DFT results

| Compound | Space group | Method | Result |
|---|---|---|---|
| Ca2Ge3O8 | C2/m, monoclinic | r2SCAN+rVV10 | shear modulus 64 GPa; Young's modulus (Y) 169 GPa |
| GeO18W6 | Amm2, orthorhombic | r2SCAN | cell volume per atom 14.6 A^3/atom |
| FeIr5 | C2/m, monoclinic | revTPSS | maximum local magnetic moment 2.60 μ_B; magnetization 0.00 T; Fermi-level spin polarization magnitude 0.00 % |
| LaPdZn | Pnma, orthorhombic | r2SCAN | D_calc 7.99 g/cm^3; ΔE vs. competing phases -28 meV per atom; energy of cohesion 3.89 eV per atom; total DOS at the Fermi energy 0.75 per eV per atom |